bare Mo(110), bis(diethylamino)silane adsorbed on a full inhibitor layer of (dimethylamino)trimethylsilane (bound by SiMe3(NMe2) → SiC5H14N* + ½ H2; 2.0 per nm²), 1.54 nm² cell by r²SCAN+rVV10 → minimum Si(molecule)–H(inhibitor) distance 2.89 Å, z-position of the precursor Si relative to the top heavy atom of the undisturbed layer 1.2 Å, Bader net charge of the adsorbate -0.01 e